DFT results

Task: estimate the ωB97X-D3(BJ) result for the gas-phase oxidative addition Ru(C2H5)Cp(CO) + HF → RuH(C2H5)CpF(CO) (remark: a species has a lower, rearranged form; the path may end in a higher isomer of the product).
Answer: net atomic charge of Ru in the product from Hirshfeld population analysis 0.42 e